DFT results

The reaction O-H* + Ti(C5Me5)(OMe)3 → O-Ti(OMe)3* + C5Me5H (first ligand exchange) on α-cristobalite SiO2(101) with 4.9 single silanols per nm² (1.63 nm² cell) was studied in transition-state theory on HSE06-D3(BJ)//r2SCAN+rVV10 with a ωB97M-V cluster correction (remark: r2SCAN+rVV10 missed its lab check on barriers), where its log10 k for the surface reaction of the adsorbed reactant (k in s⁻¹, 100 °C) equals -5.4, its log10 k for the surface reaction of the adsorbed reactant (k in s⁻¹, 200 °C) equals -1.6, its log10 k for the surface reaction of the adsorbed reactant (k in s⁻¹, 300 °C) equals 0.9 and its log10 k for the surface reaction of the adsorbed reactant (k in s⁻¹, 400 °C) equals 2.7.

Within rev-vdW-DF2, the reaction Co(tmeda)Cl2(g) + HCHO(g) → Co(s) + CH3N(CH3)CHCHN(CH3)CH3(g) + CO(g) + H2(g) + 2 HCl(g) (tmeda: tetramethylethylenediamine) (remark: this method missed its lab check, putting depositions too far uphill) is found to have a ΔE_rxn (electronic) of 2.06 eV, a reaction free energy at 200 °C with each gas at 1 bar of -0.38 eV, a reaction free energy at 300 °C with each gas at 1 bar of -0.79 eV and a reaction free energy at 400 °C with each gas at 1 bar of -1.20 eV.